Relaxed structures from a DFT study of O on As's site at the Al core of the 90° Shockley partial in AlAs (F-43m)

They can include metastable forms and reference structures, such as a clean host or a free molecule. Learned potentials proposed many of the starting structures, and made any amorphous part.

The defect in the dipole's cell (Al288As287O, net moment 1 μB), relaxed in r2SCAN:
576
Lattice="19.6482 -19.728 0.0167 22.0094 19.728 -0.0284 0 0 16.0645" pbc="T T T"
Al 22.75 -16.02 0.012
As 22.641 -13.558 0.008
Al 18.008 -12.735 0.008
As 10.982 -10.283 0.016
As 17.977 -10.267 0.006
As 24.902 -10.254 0.005
Al 20.303 -9.448 0.008
As 20.337 -6.983 0.011
As 27.228 -7.002 0.01
Al 15.698 -6.175 0.004
Al 22.662 -6.157 0.012
Al 29.54 -6.213 0.028
As 8.506 -3.675 0.003
As 15.815 -3.672 -0.001
As 22.786 -3.693 0.012
As 29.599 -3.749 0.026
Al 3.821 -2.859 0.005
Al 25.118 -2.866 0.012
Al 18.194 -2.831 0.046
Al 1.117 0.423 0.007
Al 8.017 0.413 0.043
As 35.477 2.827 -0.003
As 21.179 2.881 0.012
As 14.441 2.987 0.007
Al 23.518 3.711 0.012
Al 16.697 3.81 0.001
As 30.646 6.109 0.027
As 16.758 6.239 0.005
As 23.63 6.172 0.007
Al 19.059 7.024 0.003
Al 25.963 6.982 0.011
Al 32.985 6.954 -0.004
As 12.155 9.43 -0.007
As 25.996 9.449 0
As 19.07 9.471 0.005
Al 14.46 10.218 0.019
Al 21.371 10.295 -0.003
Al 28.322 10.271 0.006
As 28.293 12.74 -0.012
As 21.326 12.753 -0.012
Al 16.72 13.488 -0.014
Al 23.633 13.575 -0.015
As 3.459 -0.411 0.067
As 18.412 -0.377 0.114
Al 20.799 0.438 0.052
Al 30.634 3.625 0.082
As 14.435 12.656 0.051
Al 31.923 -3.029 0.194
As 32.489 -0.62 0.649
Al 14.27 0.602 0.622
Al 11.791 0.565 1.435
As 34.769 -0.622 1.729
As 12.094 -3.7 1.854
As 11.029 2.898 1.915
As 16.984 -16.842 2.007
Al 19.298 -16.013 2.014
As 19.178 -13.553 2.014
As 26.079 -13.535 1.997
Al 14.478 -12.774 2.016
Al 21.492 -12.733 2.015
As 14.474 -10.289 2.011
As 21.454 -10.272 2.014
As 28.34 -10.28 2.004
Al 16.809 -9.458 2.017
Al 30.651 -9.515 2.017
Al 9.806 -9.446 2.031
Al 23.765 -9.444 2.016
As 30.635 -7.082 2.029
As 9.787 -6.959 2.019
As 16.851 -6.979 2.021
As 23.792 -6.987 2.017
Al 12.129 -6.184 1.954
Al 19.196 -6.163 2.02
Al 26.105 -6.173 2.018
As 5.038 -3.669 2.022
As 19.327 -3.699 2.027
As 26.207 -3.713 2.019
Al 14.494 -3.343 1.985
Al 35.152 -3.051 1.995
Al 21.674 -2.857 2.02
Al 28.524 -2.914 2.041
Al 7.361 -2.791 2.05
As 28.861 -0.457 1.988
As 21.991 -0.406 2.006
Al 4.67 0.429 2.047
Al 24.366 0.423 1.971
Al 39.329 0.432 1.961
As 4.251 2.874 1.999
As 17.759 2.933 2.016
As 24.687 2.873 2.005
Al 34.191 3.577 2.007
Al 6.522 3.743 1.974
Al 20.074 3.729 2.019
Al 27.063 3.661 2.022
Al 13.269 3.832 1.966
As 27.134 6.135 2.013
As 34.15 6.077 1.996
As 20.177 6.184 2.015
As 13.306 6.257 2.006
Al 29.478 6.938 2.046
Al 8.726 7.008 1.963
Al 15.612 7.015 2.018
Al 22.49 7.008 2.014
As 29.496 9.424 2.017
As 15.614 9.452 2.031
As 22.523 9.47 2.008
Al 17.911 10.269 2.014
Al 24.84 10.293 2.007
As 17.868 12.719 2.009
As 24.812 12.759 1.997
Al 20.158 13.558 1.997
Al 27.131 13.594 2
As 20.042 16.015 1.978
Al 22.329 16.856 1.977
As 22.004 19.311 1.978
Al 32.937 -6.328 2.099
O 15.396 0.252 2.145
Al 17.209 0.539 2.077
As 31.768 2.789 2.122
As 32.91 -3.909 2.207
As 7.061 -0.343 2.16
Al 31.149 0.398 2.404
As 12 -0.458 3.682
Al 14.347 0.432 3.725
As 38.124 -0.419 3.909
Al 35.731 0.403 3.874
As 14.36 2.89 3.948
Al 9.911 3.768 3.941
As 20.456 -16.846 4.019
Al 22.759 -16.019 4.024
As 15.679 -13.573 4.019
As 22.639 -13.562 4.022
Al 18.005 -12.742 4.021
Al 24.94 -12.739 4.017
As 10.984 -10.294 4.032
As 17.978 -10.275 4.021
As 24.892 -10.286 4.021
Al 20.303 -9.453 4.022
Al 27.196 -9.483 4.016
Al 13.309 -9.432 4.015
As 20.341 -6.99 4.024
As 27.191 -7.042 4.027
As 13.321 -6.936 3.997
Al 29.5 -6.289 4.037
Al 22.663 -6.157 4.024
Al 15.676 -6.143 4.019
Al 8.674 -6.021 4.039
As 29.511 -3.868 4.045
As 36.282 -3.766 4.035
As 22.785 -3.699 4.024
As 15.763 -3.623 4.029
As 8.714 -3.497 4.034
Al 3.8 -2.867 4.02
Al 25.112 -2.869 4.029
Al 11.191 -2.782 3.961
Al 18.173 -2.823 3.999
As 3.467 -0.414 4.01
As 18.422 -0.37 4.014
As 25.415 -0.419 4.002
Al 1.14 0.427 3.992
Al 20.824 0.439 3.994
Al 27.766 0.371 4.03
As 28.211 2.825 4.047
As 35.448 2.85 3.997
As 21.195 2.882 4.018
As 7.615 2.982 3.999
Al 23.535 3.707 4.014
Al 37.791 3.69 3.981
Al 16.642 3.75 4.02
As 9.875 6.216 3.96
As 16.73 6.193 4.031
As 23.645 6.174 4.015
Al 32.985 6.94 4.014
Al 12.164 7.022 4.016
Al 19.037 6.997 4.024
Al 25.978 6.995 4.017
As 19.059 9.45 4.019
As 12.152 9.456 4.023
As 26.019 9.471 4.011
Al 14.465 10.219 4.049
Al 21.36 10.282 4.015
Al 28.349 10.31 4.019
As 21.318 12.74 4.005
As 28.354 12.803 4.005
Al 16.717 13.508 4.025
Al 23.624 13.566 4.001
As 23.505 16.024 3.987
Al 18.879 16.856 3.976
Al 30.618 3.599 4.137
As 30.645 6.09 4.074
As 14.445 12.65 4.084
Al 31.764 -3.026 4.195
Al 8.14 0.579 4.235
As 31.437 -0.644 4.572
Al 10.497 0.557 5.362
As 34.87 -0.476 5.947
Al 39.307 0.42 5.931
As 11.009 2.911 5.933
As 16.964 -16.852 6.019
Al 19.285 -16.023 6.026
As 19.17 -13.561 6.031
As 26.078 -13.532 6.035
Al 14.508 -12.738 6.028
Al 21.485 -12.74 6.031
As 14.488 -10.264 6.02
As 21.445 -10.278 6.033
As 28.344 -10.281 6.022
Al 23.755 -9.451 6.027
Al 30.65 -9.494 6.048
Al 9.822 -9.42 6.039
Al 16.816 -9.437 6.022
As 16.852 -6.962 6.02
As 23.775 -6.996 6.035
As 9.834 -6.923 6.037
Al 26.087 -6.19 6.035
Al 12.178 -6.082 6.031
Al 19.191 -6.145 6.02
As 5.016 -3.697 6.019
As 19.299 -3.681 6.009
As 26.172 -3.743 6.044
As 12.244 -3.593 6.037
Al 21.651 -2.854 6.019
Al 28.471 -2.919 6.032
Al 35.126 -2.94 6.032
Al 7.327 -2.806 6.029
As 28.912 -0.533 5.963
As 21.954 -0.404 5.999
As 15.009 -0.314 6.041
Al 4.518 0.421 6.046
Al 24.302 0.431 6.002
As 4.241 2.881 6.019
As 17.751 2.878 6.022
As 24.669 2.881 6.027
Al 6.52 3.746 6.022
Al 13.288 3.709 5.985
Al 20.064 3.707 6.027
Al 27.032 3.693 6.03
Al 34.26 3.674 6.043
As 34.193 6.144 6.021
As 13.304 6.165 6
As 20.177 6.168 6.028
As 27.126 6.162 6.031
Al 8.73 7.001 5.98
Al 15.596 6.99 6.043
Al 22.491 6.995 6.024
As 22.52 9.458 6.02
As 29.506 9.452 6.031
Al 17.909 10.25 6.029
Al 24.837 10.28 6.019
As 17.876 12.699 6.022
As 24.802 12.743 6.008
Al 20.158 13.562 6.011
Al 27.12 13.573 6.008
As 20.042 16.024 5.989
Al 22.331 16.863 5.992
As 22.019 19.322 5.968
As 30.638 -7.058 6.056
Al 32.939 -6.284 6.104
Al 14.629 -2.754 6.07
As 6.806 -0.396 6.073
Al 17.377 0.429 6.095
Al 29.471 6.967 6.057
As 15.609 9.432 6.056
As 32.907 -3.851 6.171
As 31.933 2.803 6.156
Al 32.61 0.413 6.386
As 10.248 -0.415 7.673
Al 10.83 -2.794 7.947
Al 27.787 0.394 7.923
Al 35.988 0.4 7.904
Al 9.905 3.752 7.949
As 20.449 -16.849 8.035
Al 22.749 -16.02 8.039
As 15.683 -13.558 8.04
As 22.641 -13.557 8.039
Al 18.007 -12.728 8.04
Al 24.933 -12.703 8.03
As 17.972 -10.258 8.037
As 24.899 -10.252 8.036
Al 27.211 -9.455 8.029
Al 13.317 -9.443 8.031
Al 20.297 -9.44 8.037
As 13.36 -6.966 8.011
As 20.322 -6.975 8.038
As 27.223 -7.002 8.042
Al 22.646 -6.153 8.038
Al 8.605 -6.133 8.048
Al 15.698 -6.133 8.033
As 36.282 -3.793 8.018
As 8.518 -3.677 8.046
As 15.829 -3.669 8.02
As 22.753 -3.69 8.038
Al 3.822 -2.859 8.036
Al 18.192 -2.855 8.04
Al 25.08 -2.859 8.031
As 18.569 -0.419 8.043
As 25.411 -0.409 8.012
As 38.291 -0.431 7.983
Al 1.126 0.422 8.034
Al 20.883 0.432 8.027
As 28.203 2.841 8.029
As 35.479 2.833 8.036
As 7.647 2.875 8.012
As 21.195 2.881 8.037
As 14.428 3.016 8.019
Al 23.528 3.713 8.036
Al 37.802 3.706 8.013
Al 16.707 3.77 8.037
As 9.868 6.197 7.981
As 16.762 6.209 8.044
As 23.636 6.174 8.037
Al 12.173 6.974 8.011
Al 19.058 7.014 8.038
Al 25.966 6.987 8.04
Al 32.977 6.952 8.029
As 12.159 9.415 8.023
As 19.07 9.463 8.038
As 25.999 9.453 8.032
Al 21.371 10.29 8.028
Al 28.325 10.273 8.04
As 21.326 12.75 8.019
As 28.297 12.74 8.022
Al 16.718 13.489 8.026
Al 23.633 13.573 8.017
As 23.52 16.033 8.001
Al 18.888 16.832 8.005
As 10.983 -10.281 8.05
Al 29.533 -6.209 8.059
As 29.585 -3.751 8.055
As 3.472 -0.409 8.088
Al 7.958 0.404 8.062
Al 30.606 3.596 8.113
As 30.642 6.091 8.061
Al 14.456 10.227 8.062
As 14.428 12.67 8.099
Al 31.899 -3.017 8.232
Al 13.993 0.621 8.227
As 32.444 -0.606 8.714
Al 11.685 0.595 9.379
As 34.749 -0.613 9.764
As 12.256 -3.586 9.891
As 16.992 -16.84 10.039
Al 19.304 -16.009 10.045
As 19.179 -13.548 10.045
As 26.076 -13.528 10.024
Al 14.474 -12.771 10.048
Al 21.492 -12.728 10.046
As 14.472 -10.286 10.044
As 21.448 -10.266 10.046
As 28.341 -10.282 10.031
Al 30.657 -9.531 10.045
Al 16.803 -9.441 10.048
Al 23.758 -9.442 10.046
As 30.64 -7.097 10.049
As 23.776 -6.983 10.047
Al 26.09 -6.179 10.044
Al 12.182 -6.07 9.984
As 26.17 -3.717 10.042
Al 35.139 -3.04 10.033
Al 28.483 -2.926 10.049
Al 14.688 -2.8 10.023
As 28.771 -0.464 9.982
Al 24.294 0.435 10.019
Al 39.353 0.436 9.999
As 4.242 2.871 10.028
As 10.986 2.914 9.953
As 17.774 2.876 10.048
As 24.676 2.882 10.046
Al 34.187 3.574 10.041
Al 27.047 3.682 10.046
Al 6.506 3.753 9.997
Al 13.248 3.783 10.009
As 34.144 6.074 10.029
As 13.306 6.219 10.042
As 20.182 6.17 10.046
As 27.133 6.153 10.049
Al 8.726 7.006 9.988
Al 22.491 7.004 10.045
As 29.512 9.439 10.047
As 22.523 9.466 10.039
Al 17.909 10.259 10.046
Al 24.84 10.292 10.038
As 17.871 12.711 10.042
As 24.811 12.757 10.028
Al 20.16 13.552 10.029
Al 27.131 13.593 10.031
As 20.048 16.01 10.012
Al 22.334 16.854 10.009
As 22.025 19.311 10.014
Al 9.823 -9.412 10.061
As 16.84 -6.965 10.053
As 9.837 -6.917 10.051
Al 32.927 -6.301 10.145
Al 19.18 -6.152 10.053
As 5.035 -3.67 10.053
As 19.302 -3.69 10.063
Al 21.645 -2.855 10.052
Al 7.359 -2.794 10.085
As 15.255 -0.406 10.104
As 21.957 -0.404 10.057
Al 4.666 0.426 10.081
Al 17.531 0.42 10.078
Al 20.076 3.712 10.051
Al 29.482 6.949 10.073
Al 15.61 6.991 10.05
As 15.615 9.434 10.062
As 7.049 -0.344 10.203
As 31.75 2.768 10.169
As 32.881 -3.866 10.27
Al 31.028 0.396 10.453
As 11.83 -0.402 11.707
As 38.132 -0.419 11.937
Al 35.746 0.412 11.885
As 15.681 -13.568 12.049
Al 24.938 -12.741 12.049
Al 27.192 -9.498 12.044
Al 13.31 -9.414 12.043
As 13.33 -6.922 12.023
As 29.474 -3.922 12.039
Al 3.799 -2.869 12.05
Al 11.194 -2.765 11.952
As 25.35 -0.416 12.05
Al 1.152 0.428 12.032
Al 27.669 0.406 11.962
As 14.345 2.859 12.01
As 35.457 2.856 12.025
As 7.583 3.006 12.03
Al 16.638 3.696 12.049
Al 37.8 3.696 12.01
Al 9.881 3.784 11.977
As 9.868 6.226 11.993
Al 32.984 6.948 12.044
Al 12.169 7.001 12.05
As 19.057 9.435 12.049
As 26.021 9.477 12.045
Al 21.358 10.274 12.046
Al 28.352 10.315 12.047
As 21.319 12.734 12.037
As 28.359 12.805 12.034
Al 23.624 13.562 12.033
As 23.506 16.021 12.019
Al 18.884 16.854 12.006
As 20.458 -16.846 12.053
Al 22.76 -16.021 12.058
As 22.638 -13.564 12.053
Al 18.006 -12.735 12.052
As 10.987 -10.286 12.062
As 17.975 -10.267 12.052
As 24.886 -10.289 12.05
Al 20.299 -9.444 12.056
As 27.179 -7.058 12.051
As 20.328 -6.979 12.062
Al 29.496 -6.34 12.055
Al 22.65 -6.154 12.058
Al 15.679 -6.113 12.06
Al 8.679 -6.015 12.058
As 36.285 -3.768 12.059
As 22.759 -3.693 12.064
As 15.78 -3.641 12.081
As 8.715 -3.498 12.064
Al 25.085 -2.874 12.053
Al 18.163 -2.839 12.07
As 3.479 -0.414 12.055
As 18.543 -0.4 12.138
Al 14.107 0.398 12.139
Al 20.877 0.434 12.094
As 28.197 2.834 12.076
As 21.202 2.883 12.061
Al 23.532 3.719 12.054
As 30.641 6.1 12.105
As 16.729 6.152 12.055
As 23.646 6.182 12.052
Al 19.03 6.98 12.051
Al 25.976 7.004 12.052
As 12.155 9.44 12.054
Al 14.464 10.213 12.073
As 14.447 12.646 12.108
Al 16.72 13.505 12.054
Al 30.611 3.613 12.168
Al 31.688 -3.047 12.272
Al 8.075 0.608 12.3
As 31.165 -0.628 12.79
Al 10.404 0.606 13.403
As 28.87 -0.62 13.832
As 34.825 -0.48 13.924
As 16.968 -16.85 14.049
As 14.49 -10.262 14.045
Al 12.176 -6.082 14.046
As 5.008 -3.701 14.049
As 12.239 -3.593 14.044
Al 28.464 -3.042 14.045
Al 35.124 -2.945 14.047
Al 7.316 -2.813 14.047
Al 39.31 0.422 13.96
As 10.996 2.938 13.965
Al 13.289 3.698 14.03
As 13.303 6.157 14.049
As 34.196 6.152 14.049
Al 8.728 7 14.018
As 17.879 12.695 14.05
As 24.8 12.742 14.041
Al 20.161 13.559 14.04
Al 27.118 13.57 14.035
As 20.045 16.022 14.018
Al 22.334 16.862 14.024
As 22.02 19.322 14
Al 19.289 -16.022 14.058
As 19.17 -13.56 14.062
As 26.074 -13.526 14.072
Al 14.513 -12.735 14.057
Al 21.486 -12.742 14.063
As 21.444 -10.28 14.063
As 28.342 -10.282 14.055
Al 23.754 -9.458 14.059
Al 30.65 -9.501 14.076
Al 9.822 -9.419 14.068
Al 16.82 -9.439 14.061
As 30.637 -7.065 14.085
As 16.856 -6.966 14.055
As 23.77 -7.002 14.064
As 9.833 -6.923 14.063
Al 32.94 -6.3 14.126
Al 26.084 -6.213 14.065
Al 19.193 -6.142 14.074
As 26.149 -3.761 14.065
As 19.3 -3.676 14.086
Al 21.652 -2.852 14.079
Al 14.624 -2.765 14.092
As 21.956 -0.401 14.119
Al 4.52 0.418 14.103
Al 17.355 0.426 14.126
Al 24.304 0.44 14.082
As 4.239 2.878 14.058
As 17.745 2.874 14.068
As 24.664 2.886 14.069
Al 20.058 3.706 14.061
Al 27.025 3.696 14.064
Al 34.274 3.685 14.069
Al 6.512 3.755 14.065
As 20.173 6.167 14.061
As 27.126 6.163 14.065
Al 15.595 6.983 14.057
Al 22.486 6.996 14.058
Al 29.469 6.975 14.089
As 15.611 9.424 14.075
As 22.518 9.458 14.054
As 29.504 9.457 14.062
Al 17.91 10.246 14.055
Al 24.835 10.28 14.052
As 32.907 -3.863 14.193
As 6.805 -0.407 14.153
As 31.941 2.827 14.182
As 14.986 -0.333 14.359
Al 32.599 0.441 14.452
As 10.356 -0.373 15.736
Al 10.803 -2.786 15.909
Al 35.96 0.389 15.905
As 13.35 -6.98 16.036
As 36.284 -3.793 16.035
As 25.537 -0.418 16.011
As 38.271 -0.431 15.997
Al 27.934 0.408 15.993
As 7.658 2.877 16.046
As 28.237 2.852 16.045
Al 37.801 3.701 16.042
Al 9.915 3.755 15.992
As 9.869 6.2 16.023
Al 12.167 6.993 16.043
As 23.519 16.034 16.035
Al 18.888 16.833 16.029
As 20.448 -16.848 16.07
As 15.683 -13.562 16.07
Al 24.934 -12.704 16.07
Al 13.318 -9.458 16.058
Al 27.214 -9.456 16.063
Al 8.6 -6.137 16.066
